Computed values

formula  system  functional  remark  shortest Cu-C distance across the interface [Å]
coincidence interface of Cu(111) with two sheets of graphene  graphene strained by -1.5% and -1.5% to fit a 12:13 surface-cell match at 16.1° rotation  r2SCAN+rVV10  an idealized interface  3.28